Computed values

| Compound | Symmetry | Functional | Remark | Degree of spin polarisation of a current flowing in the best direction [%] | Maximum altermagnetic splitting ΔE_max [eV] | Mean altermagnetic spin-splitting energy ⟨ΔE⟩ [eV] |
|---|---|---|---|---|---|---|
| FeTi₂O₆ | P4₂/mnm | r2SCAN+U | not an altermagnet | 0.00 | 0.00 | 0.000 |